Simulation summary

Task: estimate the r²SCAN result for a (110)-oriented Ga₃Ti₂ surface (space group P4/m, tetragonal) (4.4 Å film).
Answer: mean distance to the closest neighbouring atom 2.626 Å, extent of the slab's atomic coordinates along the surface normal 3.146 Å and shortest nearest-neighbor distance 2.567 Å

Q: What does HSE12s give for a (010)-oriented film of Bi₄In₂Ba₃ (about 7 Å thick (on the ordered crystal's own axes), with Al for the outermost In)?
A: The calculated bandgap energy is 0.3 eV.

Task: estimate the r²SCAN result for a (110)-oriented Cu₂NiPd₃ surface (space group P4/mmm, tetragonal) (8.3 Å film).
Answer: work function 4.9 eV

Q: What does r²SCAN give for In₄Ni₂Sc₃ (space group P6̄, hexagonal)?
A: The lattice parameter along the a axis is 7.558 Å and the lattice parameter c is 3.490 Å.

Q: What does GGA-PBEsol give for NiIrGe₂ (space group Pmc2₁, orthorhombic)?
A: The electronic DOS in a window of about ±0.2 eV centered on the Fermi energy is 0.313 states/eV per atom, the G_Hill is 76.00 GPa, the VRH Young's modulus is 198.9 GPa, the polycrystalline Poisson's ratio ν (Hill average) is 0.309, the longitudinal wave velocity of the polycrystalline aggregate is 4.882 km s⁻¹ and the transverse elastic wave velocity in the polycrystal is 2.569 km s⁻¹.

Task: estimate the GGA-PBEsol result for MgCN2 (space group I-42d).
Answer: atomic volume 14 A^3/atom

Task: estimate the HSE result for the (100) surface of NaAgIn2Te4 (space group I-42m) (6.4 Å film).
Answer: calculated bandgap energy 1.6 eV

Task: estimate the HSE result for a (112̄0)-oriented Ge₆SiC surface (space group R3m, rhombohedral) (9.5 Å film).
Answer: electron affinity 4.5 eV

Q: What does SOGGA give for Co2Pd3Ni3 (space group Cm)?
A: The electronic DOS in a window of about ±0.4 eV centered on the Fermi energy is 1.297 states/eV per atom, the near-E_F spin polarization is -65.11 % and the largest local magnetic moment (spin contribution) is 1.871 Bohr magnetons.

Q: What does r²SCAN give for a substitutional Cd impurity at the Mg site in SnMnMg (space group P4/nmm, tetragonal) (1 in 8)?
A: The energy of substitution is 0.5 eV.

Q: What does MS-B86bl give for a neutral N vacancy defect in ZnZr₈N₄ (space group P1̄, triclinic) (26-atom cell)?
A: The electronic DOS in a window of about ±0.4 eV centered on the Fermi energy is 0.658 states/eV per atom.

Task: estimate the WC result for a (101̄0)-oriented film of AlTaTi (about 8 Å thick, with In for the outermost Al).
Answer: electronic DOS in a window of about ±0.2 eV centered on the Fermi energy 0.894 states/eV per atom

Q: What does HSE give for the (11-20) surface of Cs2Rb2HgBi2 (space group R-3m) (6.4 Å film)?
A: The calculated bandgap energy is 0.9 eV.

Q: What does GGA-PBEsol give for a substitutional Cd impurity at the Sn site in distrontium stannate (Sr₂SnO₄) (space group Cmce, orthorhombic) (1 in 4)?
A: The net μ_spin per cell is 1.995 Bohr magnetons and the largest local magnetic moment (spin contribution) is 0.283 Bohr magnetons.

Task: estimate the r²SCAN result for a (010)-oriented CaSr₂P₄ surface (space group Fdd2, orthorhombic) (8.6 Å film).
Answer: surface formation energy 0.6 J m⁻²

Q: What does r²SCAN give for TlHgCl (space group P4/nmm, tetragonal)?
A: The calculated bandgap energy is 0.0 eV.

Q: What does MACE-MPA-0 (machine-learned potential) give for Fe3Co2Pt4 (space group C2/m)?
A: The formation energy per atom is -0.1 eV atom⁻¹.

Task: estimate the GGA-PBEsol result for Sr₄As₂Te (space group Fd3̄m, cubic).
Answer: elastic constant C44 10.21 GPa and polycrystalline Poisson's ratio ν (Hill average) 0.416

Task: estimate the GGA-PBEsol result for a (100)-oriented In₅P₂AsSb₂ surface (space group Imm2, orthorhombic) (4.4 Å film).
Answer: electron affinity 3.7 eV

Task: estimate the GGA-PBEsol result for Rh₂MoTi₃ (space group P3̄m1, trigonal).
Answer: electronic DOS in a window of about ±0.4 eV centered on the Fermi energy 0.527 states/eV per atom

Task: estimate the r²SCAN result for an isolated sheet of Mo₄WS₁₀ (space group Cm, monoclinic) (2 layers).
Answer: hole effective mass m_h* harmonically averaged over directions 1.010 m_0

Task: estimate the r²SCAN result for Y substituting for Mo in MoP (space group P3m1) (1 in 18).
Answer: lattice parameter along the a axis 3.267 Å, lattice parameter c 3.199 Å, ⟨d⟩ from the doped site to its 6 NNs 2.602 Å and volumetric strain based on volume per atom 2.548 %

Q: What does r²SCAN give for neutral antisite Pt on the Al sublattice (site 1 of 3) in Al₄PdPt₃Sr₂ (space group P4̄m2, tetragonal) (30-atom cell)?
A: The electronic DOS in a window of about ±0.4 eV centered on the Fermi energy is 0.431 states/eV per atom.

Task: estimate the PBEsol+DMFT result for the (10-11) surface of IrCo (space group R-3m) (9.1 Å film).
Answer: calculated bandgap energy 0.0 eV